LAK ΔSCF on r²SCAN geometries run on amorphous In-Ga-Zn oxide (In:Ga:Zn = 4:2:3), metal with a share of the trapped electrons at interstitial H (charge -1; with two electrons trapped on metals) (remark: not checked against measurements; a learned potential made the glass; most sites may ionize in a larger cell; some sites include a lasting rearrangement of the glass; most sites are probably less stable than at charge +1) finished: 1σ spread of the In 3d core-level binding-energy shift over 30 sites where that atom is In = 0.29 eV